Calculated properties

Rh2CuAl in P4/mmm by PET-OMAD-S (machine-learned potential) => stiffness matrix element C44 122.8 GPa, polycrystalline Poisson's ratio ν (Hill average) 0.320, polycrystalline P-wave velocity 5.655 km s⁻¹, shear sound speed (polycrystalline) 2.913 km s⁻¹, Debye temperature from elastic constants 415.7 K
TaGeC2 in R3m, no. 160 by PET-OMat-S (machine-learned potential) => stiffness matrix element C44 51.43 GPa, polycrystalline Poisson's ratio ν (Hill average) 0.296, polycrystalline P-wave velocity 5.633 km s⁻¹, shear sound speed (polycrystalline) 3.033 km s⁻¹, Debye temperature from elastic constants 424.6 K
Zn2HgTe3 in I-4m2, no. 119 by Stillinger-Weber (force field) => stiffness matrix element C44 19.51 GPa, polycrystalline Poisson's ratio ν (Hill average) 0.337, polycrystalline P-wave velocity 3.308 km s⁻¹, shear sound speed (polycrystalline) 1.641 km s⁻¹, Debye temperature from elastic constants 176.3 K
ScKO2 in R-3m, no. 166 by PET-OMAD-S (machine-learned potential) => stiffness matrix element C44 45.53 GPa, polycrystalline Poisson's ratio ν (Hill average) 0.241, polycrystalline P-wave velocity 7.223 km s⁻¹, shear sound speed (polycrystalline) 4.221 km s⁻¹, Debye temperature from elastic constants 586.3 K
AlCu in R-3m, no. 166 by PET-OMAD-S (machine-learned potential) => stiffness matrix element C44 39.52 GPa, polycrystalline Poisson's ratio ν (Hill average) 0.342, polycrystalline P-wave velocity 5.346 km s⁻¹, shear sound speed (polycrystalline) 2.620 km s⁻¹, Debye temperature from elastic constants 368.0 K
AlB2N2P in P3m1 by PET-OMat-S (machine-learned potential) => stiffness matrix element C44 24.08 GPa, polycrystalline Poisson's ratio ν (Hill average) 0.348, polycrystalline P-wave velocity 9.547 km s⁻¹, shear sound speed (polycrystalline) 4.606 km s⁻¹, Debye temperature from elastic constants 725.1 K
fluorite-type Ga2Au by revPBE => stiffness matrix element C44 23.25 GPa, polycrystalline Poisson's ratio ν (Hill average) 0.385, polycrystalline P-wave velocity 3.146 km s⁻¹, shear sound speed (polycrystalline) 1.362 km s⁻¹, Debye temperature from elastic constants 167.0 K; vs experiment: Debye temperature 196 K (fluorite)
HgZnSSe in P3m1 by PET-OMAD-S (machine-learned potential) => stiffness matrix element C44 19.12 GPa, polycrystalline Poisson's ratio ν (Hill average) 0.342, polycrystalline P-wave velocity 3.601 km s⁻¹, shear sound speed (polycrystalline) 1.766 km s⁻¹, Debye temperature from elastic constants 205.7 K
GaYN2 in P3m1, no. 156 by SevenNet-l3i5 (machine-learned potential) => stiffness matrix element C44 22.50 GPa, polycrystalline Poisson's ratio ν (Hill average) 0.384, polycrystalline P-wave velocity 5.703 km s⁻¹, shear sound speed (polycrystalline) 2.479 km s⁻¹, Debye temperature from elastic constants 336.9 K
Ge2Si in I41/amd, no. 141 by PET-OMAD-S (machine-learned potential) => stiffness matrix element C44 53.32 GPa, polycrystalline Poisson's ratio ν (Hill average) 0.249, Vickers hardness HV from an empirical formula 6.496 GPa, polycrystalline P-wave velocity 5.398 km s⁻¹, shear sound speed (polycrystalline) 3.119 km s⁻¹, Debye temperature from elastic constants 369.6 K
Al2NP in P3m1, no. 156 by PET-OMAD-S (machine-learned potential) => stiffness matrix element C44 35.27 GPa, polycrystalline Poisson's ratio ν (Hill average) 0.321, Vickers hardness HV from an empirical formula 6.814 GPa, polycrystalline P-wave velocity 7.906 km s⁻¹, shear sound speed (polycrystalline) 4.056 km s⁻¹, Debye temperature from elastic constants 548.8 K
wurtzite beryllium sulfide in P63mc, no. 186 by PET-OMAD-S (machine-learned potential) => stiffness matrix element C44 53.34 GPa, polycrystalline Poisson's ratio ν (Hill average) 0.219, polycrystalline P-wave velocity 8.582 km s⁻¹, shear sound speed (polycrystalline) 5.148 km s⁻¹, Debye temperature from elastic constants 700.2 K